Simulation summary

r²SCAN ΔSCF on r²SCAN+rVV10 geometries predicts that a surface Mo atom (bonded to O and 10 Mo, and to Cl of the adsorbate; 1.1 Å below the adsorbate-free surface's top heavy atom; one of 3 alike) beside intact adsorbed WCl5 on Mo(110)-(2×1)-O (θ = 1/2, 3-fold hollow sites) (coverage 0.89 per nm²) (remark: its lab check passed, but had no case like this; partly dissociated, with a bond stretched by over 18%; at best metastable, as a reacted form is lower; may include a change of magnetic state) has a Mo 3d5/2 binding energy (referenced to the Fermi level, calibrated to one measured line) of 228.09 eV, a ΔBE(Mo 3d5/2) vs. the substrate peak of 0.19 eV and a final-state (screening) contribution to the Mo 3d5/2 binding energy shift from the substrate line of -0.13 eV.